CdSc2S4 thiospinel; HSE06+D3; theoretical least direct gap 1.92 eV [experiment: optical gap 2.3 eV (spinel, optical absorption)]
NbSe3 in P21/m; rev-vdW-DF2; elastic constant C33 96.9 GPa; elastic constant C44 31.9 GPa; elastic constant C66 18.2 GPa
Ni31Si12 in P321; HSE06+D3; net moment 0.0 μB per atom
PbBrF in P4/nmm; r2SCANh, Reuss's bound, as under hydrostatic pressure; bulk modulus 33 GPa
Li3NiCoMnO6 in C2; BLYP; spin moment of Ni 1.45 μB; spin moment of Mn 2.44 μB
Pb3Bi(PO4)3 in Cc; vdW-DF-cx; volume 15 Å³ per atom
CsBi3Se5 in Pnma; rev-vdW-DF2; theoretical least direct gap 1.05 eV
Ba2YGaTe5 in Cmc21; optB86b-vdW; energy of formation -1.3 eV per atom
Mg10Si3O14(OH)4 in Pnn2; PET-OMat, Reuss's bound at 300 K, on a structure that the potential relaxed and DFT didn't; bulk modulus 128 GPa [experiment: Mg10Si3O14(OH)4 (superhydrous phase B, Pnnm): bulk modulus 132 GPa (isothermal, P-V-T fit with K' fixed at 5.8, Au pressure scale, in situ X-ray diffraction)]
Bi2MnTe4 in R-3m; PBEsol (remark: in its own antiferromagnetic order); net moment 0.0 μB per atom
monazite LaPO4, based on the r2SCAN crystal structure; G₀W₀@r2SCAN; theoretical band gap 9.1 eV [experiment: band gap 8.7 eV]
zinc-blende AlSb; RPBE; theoretical least direct gap 1.20 eV [experiment: smallest direct gap 2.2 eV (Gamma-point gap)]
α-MnAs in P63/mmc; AM05; spin moment of Mn 2.32 μB; spin moment of As 0.07 μB [experiment: ordered moment 3.5 μB (NiAs type, powder, for Mn, 130 K, magnetic form factor extrapolated to zero scattering vector, neutron diffraction), ordered moment 0.23 μB (NiAs type, for As, antiparallel to Mn moment, ferromagnetic state, neutron diffraction)]
D022 NbAl3 in I4/mmm; revPBE; lattice constant a 3.870 Å; lattice constant c 8.671 Å [experiment: a = 3.845, c = 8.601 Å (D0_22)]
delafossite CuInO2 in R-3m; optB88-vdW; energy of formation -1.3 eV per atom
MnP-type PtSi; r2SCAN; lattice constant a 5.625 Å; lattice constant b 3.603 Å [experiment: a = 5.93 Å (oP8, on the paper's own axes)]